Calculated properties

| Formula | System | Method | Remark | Core-level O 1s binding energy (from the vacuum level of the adsorbate-free surface, calibrated to one measured line) [eV] | Core-level O 1s binding-energy shift (relative to the substrate's own line) [eV] |
|---|---|---|---|---|---|
| hydroxylated anatase TiO2 (001) facet with 4.7 singly coordinated OH groups per nm² | O atom (in C2H8NOTi; bonded to H and Ti) of the adsorbed product of the step (O)2Ti(NMe2)2* + H2O → (O)2Ti(NMe2)(OH)* + HNMe2 (earlier: Ti(NMe2)4 binds at O-H and loses NMe2 as HNMe2, then the grafted group loses NMe2 as HNMe2 to another O-H), surface coverage 0.78 nm⁻² | PBEsol ΔSCF on r2SCAN+rVV10 geometries | its lab check passed, but had no case like this; the real surface's full reconstruction is left out; one NMe2 had taken a further hydrogen beforehand, which the equation doesn't show; the product may have lower forms | 537.54 | 1.85 |
| bixbyite-phase Y2O3(111) after hydroxylation, with 3.1 OH/nm² in bridging positions | surface O atom (bonded to 3 Y, and to Ti of the adsorbate; 1.0 Å below the adsorbate-free surface's top heavy atom) beside the adsorbed product of the step O-H* + TiCl4 → O-TiCl3* + HCl, surface coverage 0.52 nm⁻² | HSE06 ΔSCF on r2SCAN+rVV10 geometries | its lab check passed, but had no case like this; the product may have lower forms | 533.90 | 1.09 |